Simulation summary

- Al diffusion along the Σ7 (111) twist grain boundary in fcc Cu: DFT (r2SCAN) (remark: this method missed its lab check) Em of the substitutional Al–Cu vacancy pair along [3-2-1] 0.89 eV, Em of the substitutional Al–Cu vacancy pair along [14-5] 0.90 eV